Relaxed structures from a DFT study of Nb on Ga's site in InGaAs2 (P-4m2)

They can include metastable forms and reference structures, such as a clean host or a free molecule. Learned potentials proposed many of the starting structures, and made any amorphous part.

A periodic cell (As128Ga63In64Nb, net moment 2 μB), relaxed in DD-r2SCAN (8% exact exchange):
256
Lattice="-16.578 0 11.8196 16.578 0 11.8196 0 16.578 -11.8196" pbc="T T T"
As -0.001 14.498 -10.223
As 2.072 16.499 -7.477
In -0.001 8.286 -5.909
In -4.146 12.433 -5.91
In -0.004 12.428 -5.909
In -0.014 16.561 -5.898
In 4.157 16.561 -5.898
As 0 6.216 -4.313
As -4.146 10.361 -4.316
As -0.002 10.358 -4.313
As 4.145 10.358 -4.313
As -8.287 14.502 -4.319
As -4.147 14.504 -4.315
As -0.008 14.493 -4.305
As 4.151 14.493 -4.305
As 8.29 14.504 -4.315
Ga 2.072 6.216 -2.95
Ga -6.217 10.361 -2.955
Ga -2.075 10.361 -2.955
Ga 2.072 10.36 -2.954
Ga 6.218 10.361 -2.955
Ga -6.217 14.504 -2.955
Ga 2.072 14.504 -2.954
Ga 10.36 14.504 -2.955
Ga -2.079 14.501 -2.949
Ga 6.223 14.501 -2.949
As -2.074 8.291 -1.594
As 2.072 8.29 -1.592
As -6.217 12.433 -1.594
As -2.076 12.431 -1.591
As 2.072 12.433 -1.594
As 6.22 12.431 -1.591
As -10.349 16.571 -1.604
In -0.018 4.158 -0.011
In -8.287 8.29 0.003
In -4.146 8.29 0
In -0.002 8.293 0
In 4.146 8.293 0
In 8.289 8.29 0
In -12.432 12.43 0
In -8.289 12.433 0
In -4.147 12.432 0.003
In -0.002 12.437 -0.001
In 4.145 12.437 -0.001
In 8.291 12.432 0.003
In 12.432 12.433 0.001
In -12.417 16.565 -0.012
In -8.284 16.575 -0.001
In 12.427 16.575 -0.001
As -4.184 2.072 1.589
As -0.08 2.072 1.568
As 4.223 2.072 1.567
As -8.291 6.216 1.594
As -4.147 6.218 1.595
As -0.001 6.224 1.596
As 4.144 6.224 1.596
As 8.291 6.218 1.595
As -12.434 10.356 1.593
As -8.289 10.362 1.596
As -4.145 10.361 1.596
As -0.001 10.366 1.593
As 4.144 10.366 1.593
As 8.288 10.361 1.596
As 12.433 10.362 1.596
As -12.434 14.498 1.596
As -8.287 14.505 1.595
As -4.143 14.506 1.594
As 0 14.509 1.593
As 4.143 14.509 1.593
As 8.287 14.506 1.594
As 12.431 14.505 1.595
Ga -2.127 2.072 2.949
Nb 2.072 2.072 2.955
Ga -6.22 6.216 2.955
Ga -2.074 6.219 2.955
Ga 6.218 6.218 2.955
Ga 10.363 6.216 2.955
Ga 2.072 6.271 2.961
Ga -10.363 10.359 2.955
Ga -6.217 10.361 2.955
Ga -2.072 10.364 2.955
Ga 2.072 10.385 2.952
Ga 6.215 10.364 2.955
Ga 10.361 10.361 2.955
Ga 14.506 10.359 2.955
Ga -14.506 14.452 2.961
Ga -10.36 14.504 2.955
Ga -6.215 14.507 2.955
Ga -2.071 14.507 2.955
Ga 2.072 14.515 2.955
Ga 6.214 14.507 2.955
Ga 10.358 14.507 2.955
Ga 14.503 14.504 2.955
As -2.08 0 4.314
As -6.222 4.145 4.317
As -2.08 4.145 4.314
As 6.224 4.145 4.314
As 2.072 4.224 4.342
As -10.362 8.287 4.316
As -6.217 8.289 4.314
As -2.074 8.291 4.315
As 2.072 8.328 4.321
As 6.217 8.291 4.315
As 10.36 8.289 4.314
As -14.506 12.395 4.321
As -10.361 12.431 4.315
As -6.218 12.433 4.314
As -2.072 12.435 4.316
As 2.072 12.448 4.317
As 6.216 12.435 4.316
As 10.361 12.433 4.314
As 14.504 12.431 4.315
In -8.293 -0.001 5.911
In -4.149 -0.001 5.91
In -12.435 4.144 5.913
In -8.293 4.146 5.911
In -4.149 4.146 5.91
In 8.292 4.146 5.91
In 12.436 4.146 5.911
In -0.014 4.162 5.922
In 4.157 4.162 5.922
In -12.433 8.286 5.911
In -8.288 8.291 5.907
In -4.146 8.29 5.91
In -0.004 8.295 5.911
In 4.147 8.295 5.911
In 8.289 8.29 5.91
In 12.432 8.291 5.907
In -12.431 12.428 5.911
In -8.289 12.433 5.91
In -4.146 12.431 5.907
In -0.001 12.436 5.911
In 4.144 12.436 5.911
In 8.29 12.431 5.907
As -12.435 2.072 7.508
As -8.289 2.072 7.504
As -4.146 2.072 7.502
As 0 2.072 7.497
As 4.144 2.072 7.497
As 8.289 2.072 7.502
As 12.432 2.072 7.504
As -12.434 6.216 7.507
As -8.287 6.22 7.501
As -4.147 6.218 7.504
As -0.008 6.23 7.514
As 4.151 6.23 7.514
As 8.29 6.218 7.504
As 12.43 6.22 7.501
As -8.289 10.361 7.504
As -4.146 10.361 7.504
As -0.002 10.365 7.506
As 4.145 10.365 7.506
As 8.289 10.361 7.504
As -4.148 14.502 7.501
As 0 14.506 7.507
As 4.143 14.506 7.507
Ga -14.506 2.072 8.871
Ga -10.36 2.072 8.864
Ga -6.216 2.072 8.864
Ga -2.071 2.072 8.86
Ga 2.072 2.072 8.858
Ga 6.215 2.072 8.86
Ga 10.359 2.072 8.864
Ga 14.504 2.072 8.864
Ga -10.357 6.223 8.859
Ga -6.217 6.219 8.865
Ga -2.079 6.221 8.871
Ga 2.072 6.218 8.866
Ga 6.223 6.221 8.87
Ga 10.36 6.219 8.865
Ga 14.501 6.223 8.859
Ga -6.217 10.361 8.865
Ga -2.075 10.362 8.865
Ga 2.072 10.363 8.866
Ga 6.218 10.362 8.865
Ga -2.077 14.499 8.859
Ga 2.072 14.507 8.87
Ga 6.221 14.499 8.859
As -6.214 -0.001 10.223
As -2.072 0.001 10.223
As 2.072 0.001 10.222
As 6.215 0.001 10.223
As 10.357 -0.001 10.224
As -14.506 4.144 10.233
As -6.214 4.146 10.223
As -2.072 4.144 10.223
As 2.072 4.144 10.222
As 6.215 4.144 10.223
As 10.357 4.146 10.223
As -10.349 4.152 10.215
As 14.492 4.152 10.215
As -10.36 8.291 10.225
As -6.217 8.29 10.226
As -2.076 8.292 10.229
As 2.072 8.29 10.226
As 6.22 8.292 10.229
As 10.361 8.29 10.226
As -6.217 12.433 10.226
As -2.074 12.432 10.225
As 2.072 12.433 10.227
As 6.218 12.432 10.225
As -2.086 16.571 10.215
In -4.142 -0.001 11.819
In 0 0.001 11.817
In 4.143 0.001 11.817
In 8.286 -0.001 11.819
In -8.283 4.148 11.819
In -4.142 4.145 11.819
In 0 4.144 11.817
In 4.143 4.144 11.817
In 8.286 4.145 11.819
In 12.427 4.148 11.819
In -12.417 4.158 11.808
In -4.147 8.29 11.823
In -0.002 8.286 11.819
In 4.145 8.286 11.819
In -0.002 12.43 11.82
In -0.018 16.564 11.808
As -8.251 2.072 13.409
As -4.131 2.072 13.412
As 0.003 2.072 13.412
As 4.14 2.072 13.412
As 8.274 2.072 13.412
As -4.143 6.216 13.414
As 0 6.214 13.413
As 4.143 6.214 13.413
As -0.001 10.356 13.413
Ga -10.308 2.072 14.768
Ga -6.193 2.072 14.778
Ga -2.064 2.072 14.775
Ga 2.072 2.072 14.775
Ga 6.207 2.072 14.775
Ga 10.337 2.072 14.778
Ga -2.071 6.215 14.775
Ga 2.072 6.208 14.774
Ga 6.215 6.215 14.775
Ga 2.072 10.338 14.772
As -10.354 0 16.133
As -6.212 0 16.136
As -2.07 0.001 16.136
As 2.072 0.004 16.138
As 6.213 0.001 16.136
As 10.355 0 16.136
As -6.212 4.145 16.136
As -2.07 4.144 16.136
As 2.072 4.141 16.138
As 6.213 4.144 16.136
As -2.072 8.287 16.135
As 2.072 8.275 16.137
In -8.286 -0.001 17.73
In -4.142 -0.001 17.731
In 0 0.001 17.733
In 4.143 0.001 17.733
In 0 4.144 17.733
As 0 2.072 19.328
As 2.072 0 22.052

A periodic cell (As128Ga63In64Nb, charge +1, net moment 1 μB), relaxed in r2SCAN:
256
Lattice="-16.6121 0 11.8449 16.6121 0 11.8449 0 16.6121 -11.8449" pbc="T T T"
As -0.009 14.523 -10.248
As -2.089 16.604 -7.519
As 2.076 16.552 -7.538
In -0.006 12.448 -5.928
In -4.166 16.608 -5.912
In -0.028 16.607 -5.905
In 4.18 16.607 -5.905
In 8.318 16.609 -5.912
As 0 6.227 -4.321
As -4.155 10.382 -4.324
As -0.001 10.379 -4.323
As 4.153 10.379 -4.324
As -8.309 14.536 -4.321
As -4.158 14.531 -4.322
As 0 14.523 -4.326
As 4.152 14.523 -4.326
As 8.31 14.531 -4.322
Ga -2.075 6.236 -2.96
Ga 2.076 6.235 -2.963
Ga -6.23 10.382 -2.961
Ga -2.08 10.386 -2.964
Ga 2.076 10.386 -2.965
Ga -6.234 14.533 -2.957
Ga -2.083 14.537 -2.962
Ga 2.076 14.537 -2.961
Ga 6.235 14.537 -2.962
Ga 10.386 14.533 -2.957
As -2.082 8.311 -1.6
As 2.076 8.309 -1.6
As -6.23 12.458 -1.597
As -2.077 12.461 -1.601
As 2.076 12.461 -1.601
As 6.229 12.461 -1.601
In -4.165 4.158 0.006
In -0.005 4.18 -0.017
In 4.157 4.18 -0.017
In -4.156 8.31 0.001
In -0.004 8.319 -0.01
In 4.156 8.319 -0.01
In 8.308 8.31 0.001
In -8.304 12.455 0.001
In -4.153 12.461 -0.001
In -0.001 12.465 -0.003
In 4.153 12.465 -0.003
In 8.305 12.461 -0.001
In 12.456 12.455 0.001
In -12.455 16.585 -0.017
In -8.295 16.607 0.006
In 12.448 16.607 0.006
As -4.19 2.076 1.598
As -0.061 2.076 1.616
As 4.213 2.076 1.616
As -8.31 6.229 1.599
As -4.16 6.234 1.601
As -0.009 6.242 1.597
As 4.161 6.242 1.597
As 8.312 6.234 1.6
As -12.458 10.377 1.596
As -8.306 10.38 1.599
As -4.154 10.385 1.599
As -0.002 10.388 1.596
As 4.154 10.388 1.596
As 8.306 10.385 1.599
As 12.458 10.38 1.599
As -12.451 14.523 1.597
As -8.3 14.531 1.6
As -4.151 14.536 1.599
As 0 14.537 1.599
As 4.152 14.537 1.599
As 8.303 14.536 1.599
As 12.452 14.531 1.6
Ga 2.076 6.301 2.94
Ga -14.536 14.464 2.94
Ga -2.148 2.076 2.983
Nb 2.076 2.077 2.961
Ga -6.236 6.231 2.964
Ga -2.087 6.24 2.962
Ga 6.24 6.24 2.961
Ga 10.389 6.231 2.964
Ga -10.382 10.376 2.959
Ga -6.23 10.383 2.961
Ga -2.078 10.389 2.959
Ga 2.076 10.408 2.953
Ga 6.23 10.389 2.959
Ga 10.382 10.382 2.961
Ga -10.373 14.525 2.961
Ga -6.224 14.534 2.964
Ga -2.075 14.537 2.961
Ga 2.076 14.543 2.96
Ga 6.227 14.537 2.962
Ga 10.376 14.534 2.964
Ga 14.525 14.525 2.961
As -6.236 4.154 4.327
As -2.089 4.161 4.326
As 2.076 4.213 4.307
As 6.241 4.161 4.326
As -10.384 8.303 4.324
As -6.233 8.306 4.324
As -2.081 8.312 4.322
As 2.076 8.343 4.325
As 6.233 8.312 4.323
As 10.385 8.306 4.324
As -14.536 12.422 4.325
As -10.379 12.453 4.322
As -6.227 12.459 4.324
As -2.077 12.462 4.324
As 2.076 12.472 4.325
As 6.229 12.462 4.324
As 10.379 12.459 4.324
As 14.531 12.453 4.323
As -10.371 16.604 4.326
In -8.312 -0.001 5.926
In -12.46 4.153 5.922
In -8.312 4.154 5.926
In -4.166 4.156 5.933
In -0.027 4.158 5.94
In 4.18 4.158 5.94
In 8.319 4.156 5.933
In 12.464 4.154 5.927
In -12.459 8.303 5.922
In -8.308 8.306 5.924
In -4.158 8.308 5.922
In -0.006 8.317 5.917
In 4.158 8.317 5.917
In 8.31 8.308 5.922
In 12.461 8.305 5.924
In 16.611 8.303 5.922
In -12.454 12.448 5.917
In -8.302 12.457 5.922
In -4.152 12.46 5.924
In -0.001 12.462 5.922
In 4.153 12.462 5.922
In 8.304 12.459 5.924
In 12.454 12.457 5.922
As -12.459 2.076 7.522
As -8.309 2.076 7.524
As -4.157 2.076 7.523
As 0.004 2.076 7.523
As 4.148 2.076 7.523
As 8.309 2.076 7.523
As 12.461 2.076 7.525
As -12.46 6.227 7.524
As -8.309 6.229 7.524
As -4.158 6.234 7.523
As 0 6.242 7.519
As 4.152 6.242 7.519
As 8.31 6.234 7.523
As 12.461 6.229 7.524
As -8.305 10.382 7.52
As -4.155 10.383 7.52
As -0.001 10.386 7.521
As 4.153 10.386 7.521
As 8.307 10.383 7.521
As -4.151 14.536 7.524
As 0 14.538 7.524
As 4.152 14.538 7.524
Ga -10.385 2.076 8.884
Ga -6.233 2.076 8.888
Ga -2.083 2.076 8.886
Ga 2.076 2.076 8.893
Ga 6.235 2.076 8.886
Ga 10.386 2.076 8.888
Ga 14.537 2.076 8.884
Ga -10.385 6.236 8.885
Ga -6.233 6.232 8.887
Ga -2.083 6.228 8.883
Ga 2.076 6.228 8.884
Ga 6.235 6.228 8.883
Ga 10.386 6.232 8.888
Ga -10.38 10.386 8.88
Ga -6.23 10.382 8.884
Ga -2.08 10.379 8.88
Ga 2.076 10.379 8.88
Ga 6.232 10.379 8.88
Ga -2.076 14.529 8.885
Ga 2.076 14.53 8.882
Ga 6.228 14.529 8.885
As -10.371 0.001 10.249
As -6.226 -0.001 10.246
As -2.075 0 10.244
As 2.076 -0.001 10.246
As 6.227 0 10.244
As 10.379 -0.001 10.247
As -14.536 4.148 10.245
As -10.371 4.152 10.249
As -6.226 4.154 10.246
As -2.075 4.153 10.244
As 2.076 4.154 10.246
As 6.227 4.153 10.244
As 10.379 4.154 10.247
As 14.523 4.152 10.249
As -10.378 8.311 10.245
As -6.23 8.307 10.247
As -2.077 8.304 10.244
As 2.076 8.304 10.243
As 6.229 8.304 10.244
As 10.382 8.307 10.247
As -6.231 12.457 10.247
As -2.082 12.454 10.245
As 2.076 12.456 10.244
As 6.234 12.454 10.245
In -4.151 -0.001 11.845
In -0.001 0 11.845
In 4.153 0 11.846
In 8.303 -0.001 11.846
In -4.151 4.154 11.845
In -0.001 4.153 11.845
In 4.153 4.153 11.845
In 8.303 4.154 11.846
In -4.153 8.304 11.844
In -0.001 8.3 11.841
In 4.153 8.3 11.841
In 8.305 8.304 11.844
In -0.004 12.446 11.835
In 4.156 12.446 11.835
In -0.005 16.585 11.828
In -8.295 4.158 11.851
As -8.27 2.076 13.443
As -4.141 2.076 13.442
As 0.003 2.076 13.443
As 4.149 2.076 13.443
As 8.293 2.076 13.443
As -4.15 6.229 13.443
As 0 6.228 13.443
As 4.152 6.228 13.443
As -0.002 10.377 13.441
Ga -10.311 2.076 14.828
Ga -6.205 2.076 14.815
Ga -2.069 2.076 14.808
Ga 2.076 2.076 14.806
Ga 6.221 2.076 14.808
Ga 10.357 2.076 14.815
Ga -2.075 6.228 14.806
Ga 2.076 6.222 14.805
Ga 6.227 6.228 14.806
Ga -2.078 10.376 14.804
Ga 2.076 10.357 14.798
As -6.224 -0.001 16.172
As -2.075 0 16.169
As 2.076 0.003 16.17
As 6.227 0 16.169
As 10.376 -0.001 16.172
As 2.076 4.15 16.17
As -6.224 4.154 16.172
As -2.075 4.152 16.169
As 6.227 4.152 16.169
As -2.077 8.303 16.169
As 2.076 8.293 16.17
In -4.148 -0.001 17.771
In 0 0 17.767
In 4.152 0 17.767
In 0 4.153 17.767
As -0.001 2.076 19.367
Ga 2.076 2.076 20.72
As -2.089 0.001 22.094
As 2.076 0.004 22.09

A periodic cell (As128Ga63In64Nb, net moment 2 μB), relaxed in r2SCAN:
256
Lattice="-16.6121 0 11.8449 16.6121 0 11.8449 0 16.6121 -11.8449" pbc="T T T"
As -0.001 14.528 -10.244
As 2.076 16.539 -7.498
In -0.001 8.303 -5.921
In -4.154 12.459 -5.923
In -0.004 12.453 -5.922
In -0.013 16.595 -5.911
In 4.165 16.595 -5.911
As 0 6.229 -4.321
As -4.154 10.383 -4.324
As -0.002 10.379 -4.322
As 4.154 10.379 -4.322
As -8.304 14.532 -4.327
As -4.155 14.534 -4.324
As -0.007 14.523 -4.314
As 4.159 14.523 -4.314
As 8.307 14.534 -4.324
Ga 2.076 6.228 -2.956
Ga -6.23 10.383 -2.961
Ga -2.079 10.382 -2.961
Ga 2.076 10.381 -2.96
Ga 6.231 10.382 -2.961
Ga -6.23 14.534 -2.961
Ga -2.083 14.532 -2.956
Ga 2.076 14.534 -2.96
Ga 6.235 14.532 -2.956
Ga 10.382 14.534 -2.961
As -2.079 8.308 -1.599
As 2.076 8.307 -1.596
As -6.23 12.458 -1.598
As -2.08 12.457 -1.595
As 2.076 12.458 -1.598
As 6.232 12.457 -1.595
As -10.371 16.605 -1.608
In -0.017 4.166 -0.011
In -8.305 8.307 0.003
In -4.154 8.307 0.001
In -0.002 8.31 0
In 4.154 8.31 0
In 8.306 8.307 0.001
In -12.458 12.456 0
In -8.306 12.459 0.001
In -4.156 12.458 0.003
In -0.001 12.462 -0.001
In 4.153 12.462 -0.001
In 8.308 12.458 0.003
In 12.458 12.459 0.001
In -12.443 16.599 -0.011
In -8.301 16.609 -0.001
In 12.453 16.609 -0.001
As -4.192 2.077 1.593
As -0.074 2.077 1.576
As 4.226 2.077 1.576
As -8.308 6.229 1.599
As -4.156 6.231 1.599
As -0.001 6.237 1.601
As 4.153 6.237 1.601
As 8.308 6.231 1.599
As -12.459 10.378 1.598
As -8.307 10.383 1.6
As -4.154 10.382 1.6
As -0.001 10.388 1.598
As 4.153 10.388 1.598
As 8.306 10.382 1.6
As 12.459 10.383 1.6
As -12.459 14.528 1.601
As -8.305 14.535 1.599
As -4.152 14.536 1.599
As 0 14.539 1.598
As 4.152 14.539 1.598
As 8.304 14.536 1.599
As 12.456 14.535 1.599
Ga -2.13 2.077 2.955
Nb 2.076 2.077 2.961
Ga -6.232 6.229 2.961
Ga -2.079 6.231 2.961
Ga 6.231 6.231 2.961
Ga 10.384 6.229 2.961
Ga 2.076 6.282 2.968
Ga -10.384 10.38 2.961
Ga -6.23 10.383 2.961
Ga -2.076 10.385 2.962
Ga 2.076 10.406 2.958
Ga 6.228 10.385 2.962
Ga 10.382 10.383 2.961
Ga 14.536 10.38 2.962
Ga -14.536 14.483 2.968
Ga -10.382 14.534 2.961
Ga -6.228 14.537 2.961
Ga -2.075 14.537 2.961
Ga 2.076 14.544 2.961
Ga 6.227 14.537 2.961
Ga 10.38 14.537 2.961
Ga 14.533 14.534 2.961
As -2.085 0 4.322
As -6.235 4.153 4.325
As -2.085 4.153 4.322
As 2.076 4.227 4.347
As 6.236 4.153 4.322
As -10.384 8.304 4.324
As -6.23 8.306 4.322
As -2.078 8.308 4.323
As 2.076 8.344 4.329
As 6.23 8.308 4.323
As 10.381 8.306 4.322
As -14.536 12.421 4.329
As -10.382 12.457 4.323
As -6.231 12.459 4.322
As -2.077 12.461 4.324
As 2.076 12.473 4.326
As 6.229 12.461 4.324
As 10.383 12.459 4.322
As 14.534 12.457 4.323
In -8.31 -0.001 5.924
In -4.157 -0.002 5.923
In -12.46 4.152 5.926
In -8.31 4.154 5.924
In -4.157 4.155 5.923
In -0.013 4.17 5.933
In 4.165 4.17 5.933
In 8.309 4.155 5.923
In 12.462 4.154 5.924
In -12.459 8.303 5.924
In -8.305 8.308 5.92
In -4.154 8.307 5.922
In -0.004 8.312 5.923
In 4.156 8.312 5.923
In 8.306 8.307 5.922
In 12.457 8.308 5.92
In -12.456 12.453 5.923
In -8.306 12.459 5.922
In -4.155 12.457 5.92
In -0.001 12.462 5.924
In 4.153 12.462 5.924
In 8.307 12.457 5.92
As -12.461 2.077 7.525
As -8.306 2.077 7.521
As -4.154 2.077 7.519
As 0 2.077 7.514
As 4.152 2.077 7.514
As 8.306 2.077 7.519
As 12.458 2.077 7.521
As -12.46 6.229 7.524
As -8.304 6.233 7.518
As -4.155 6.231 7.521
As -0.007 6.242 7.531
As 4.159 6.242 7.531
As 8.307 6.231 7.521
As 12.456 6.233 7.518
As -8.306 10.383 7.521
As -4.154 10.383 7.521
As -0.002 10.386 7.523
As 4.153 10.386 7.523
As 8.306 10.383 7.521
As -4.156 14.532 7.518
As 0 14.536 7.524
As 4.152 14.536 7.524
Ga -14.536 2.077 8.891
Ga -10.381 2.077 8.883
Ga -6.229 2.077 8.883
Ga -2.076 2.077 8.879
Ga 2.076 2.077 8.877
Ga 6.228 2.077 8.879
Ga 10.381 2.077 8.883
Ga 14.534 2.077 8.883
Ga -10.379 6.236 8.878
Ga -6.23 6.231 8.884
Ga -2.083 6.234 8.889
Ga 2.076 6.231 8.885
Ga 6.235 6.234 8.889
Ga 10.382 6.231 8.884
Ga 14.531 6.236 8.878
Ga -6.23 10.383 8.884
Ga -2.079 10.383 8.884
Ga 2.076 10.384 8.884
Ga 6.231 10.383 8.884
Ga -2.081 14.529 8.878
Ga 2.076 14.537 8.889
Ga 6.233 14.529 8.878
As -6.226 -0.001 10.244
As -2.076 0.001 10.244
As 2.076 0.001 10.242
As 6.228 0.001 10.244
As 10.378 -0.001 10.244
As -10.37 4.16 10.236
As -6.226 4.154 10.244
As -2.076 4.153 10.244
As 2.076 4.152 10.242
As 6.228 4.153 10.244
As 10.378 4.154 10.244
As 14.522 4.16 10.236
As -10.382 8.308 10.246
As -6.23 8.307 10.247
As -2.08 8.308 10.249
As 2.076 8.307 10.247
As 6.232 8.308 10.249
As 10.382 8.307 10.247
As -6.23 12.458 10.247
As -2.079 12.457 10.246
As 2.076 12.459 10.248
As 6.231 12.457 10.246
As -2.09 16.605 10.236
As -14.536 4.153 10.254
In -4.151 0 11.844
In 0 0.001 11.842
In 4.152 0.001 11.842
In 8.303 0 11.844
In -12.443 4.166 11.834
In -8.301 4.156 11.844
In -4.151 4.154 11.844
In 0 4.152 11.842
In 4.152 4.152 11.842
In 8.303 4.154 11.844
In 12.453 4.156 11.844
In -4.156 8.307 11.848
In -0.002 8.303 11.844
In 4.153 8.303 11.844
In -0.002 12.456 11.845
In -0.017 16.599 11.834
As -8.268 2.077 13.438
As -4.139 2.077 13.442
As 0.003 2.077 13.441
As 4.149 2.077 13.441
As 8.291 2.077 13.442
As -4.152 6.229 13.444
As 0 6.227 13.443
As 4.152 6.227 13.443
As -0.001 10.378 13.443
Ga -10.33 2.077 14.8
Ga -6.207 2.077 14.809
Ga -2.068 2.077 14.807
Ga 2.076 2.077 14.806
Ga 6.22 2.077 14.807
Ga 10.359 2.077 14.809
Ga -2.075 6.228 14.806
Ga 2.076 6.221 14.806
Ga 6.227 6.228 14.806
Ga 2.076 10.359 14.803
As -10.376 0 16.167
As -6.225 0 16.17
As -2.074 0.001 16.17
As 2.076 0.004 16.171
As 6.226 0.001 16.17
As 10.377 0 16.17
As 2.076 4.149 16.171
As -6.225 4.153 16.17
As -2.074 4.152 16.17
As 6.226 4.152 16.17
As -2.077 8.304 16.169
As 2.076 8.292 16.17
In -8.303 -0.002 17.768
In -4.15 -0.001 17.769
In 0 0.001 17.771
In 4.152 0.001 17.771
In 0 4.153 17.771
As 0 2.077 19.37
As 2.076 0 22.099
